Simulation summary

HSE06 predicts that MnFe4Pt3Ni4 in Pmmm (remark: doubtful: it relaxed to a cell whose proportions differ from the given one's by over 8%) has a total magnetic moment per atom of 1.85 μB/atom.

TM predicts that CoNi5 in P-62m has a total magnetic moment per atom of 0.85 μB/atom.

LAK predicts that TiReS4 in P-3m1 has a total magnetic moment per atom of 0.14 μB/atom.

PBEsol predicts that LaCo2P in Cmmm (spins ferromagnetic) has a total magnetic moment per atom of 0.04 μB/atom.